First-principles data

Q: What does HSE give for Au3Cu5Sn8 in P3m1, #156?
A: The electronic density of states near the Fermi level (within about 0.4 eV) is 0.289 states/eV per atom.

Q: What does HISS+SOC give for a (100) slab of SrPdAuAs2 (about 9 Å thick (on the ordered crystal's own axes), with Cu for the outermost Au)?
A: The workfunction is 4.09 eV.

Task: estimate the HSE result for tellurium-site gallium (GaTe) (site 1 of 3) in monoclinic As2Te3 (1 in 18) (remark: doubtful: it includes the strain energy of another functional's geometry).
Answer: substitutional energy 1.75 eV

Q: What does PET-OMat-S (machine-learned potential) give for a W4C3(11-20) slab in R-3m, #166 (4.5 Å film)?
A: The surface energy γ is 2.37 J/m^2.